Simulation summary

We ran PBEsol on r²SCAN+rVV10 geometries on a free-standing (001) film of 6 cation layers cut from polar orthorhombic (Pca21) HfO2 (polar axis c, with 2 × (O replaced by NH) on each face per 26 Å² cell, faces named by its polarization as cut) (remark: not checked against measurements; the film left that phase as it relaxed, and what it became depends on the search) and found that its area-normalized excess energy ΔE/2A (average of both faces, relative to the crystal and free NH3 and H2O at 0 K) is 2.648 J/m^2 and its energy above the monoclinic bulk (space group P21/c), with NH3 and H2O referenced to the free molecules at 0 K is 781.7 meV per cation.
When a free-standing (111) slab of polar orthorhombic (Pca21) ZrO2 with 5 cation layers (bulk polarization along c, 1×2 supercell, OH⁻ on the positive termination and H⁺ on the negative one, each at a coverage of 1 per 92 Å² cell) is calculated with PBEsol on r²SCAN+rVV10 geometries (remark: not checked against measurements; includes the effect of the field from its faces' net charge), the slab energy in excess of the bulk crystal and free H2O at 0 K, divided by the total area of both surfaces is 1.092 J/m^2, the E − E_ref (ref.: bulk monoclinic P21/c with isolated H2O at 0 K) is 364.3 meV per cation and the reaction energy relative to the bare film per pair of charges added to the surfaces, with uptake of H2O (negative if favorable) is -2.270 eV.
When a free-standing (001) slab of polar orthorhombic (Pca21) Hf0.5Zr0.5O2 with 6 cation layers (bare slab with optimized in-plane lattice, c as the polar axis, Hf planes alternating with Zr planes, areas and positive/negative faces defined as cut) is calculated with HSE06 on r²SCAN+rVV10 geometries (remark: not checked against measurements; the film left that phase as it relaxed, and what it became depends on the search), the surface excess energy per unit area relative to the parent crystal, averaged over both sides is 0.813 J/m^2, the ΔE vs. bulk monoclinic (P21/c) is 290.8 meV per cation and the vacuum level difference between the polar faces (positive minus negative) is 0.01 eV.